Compound & Space group & Case & Method & Result \\
\hline
Co4Al3GaGe4 & I4mm & - & DFT-r2SCAN & crystal density 6.645 g/cc; ⟨d$_{NN}$⟩ 2.449 angstrom; a 5.562 angstrom; length of lattice vector c 10.94 angstrom; mean Co-site bond distance (CN = 12) 2.565 angstrom \\
Co1 Ir3 Sb4 Te4 & #146 & ε$_{biax}$ = +1.2% in the (0001) plane & PET-OMat-S (machine-learned potential) & lowest q = 0 optical phonon frequency ν$_{opt}$ (minus sign if imaginary) 84.94 cm^-1 \\